Crystal & System & Method & Remark & d(Hf–O) of the new bond in the product [angstrom] \\
\hline
monoclinic ZrO$_2$($\bar{1}$11), hydroxylated (4.5 bridging OH per nm²) & reaction O-H* + HfCp(NMe2)3 → O-Hf(NMe2)3* + CpH (HfCp(NMe2)3 = (cyclopentadienyl)tris(dimethylamido)hafnium), lateral cell area: 1.33 nm² & r2SCAN+rVV10 & other bonds change too & 1.91 \\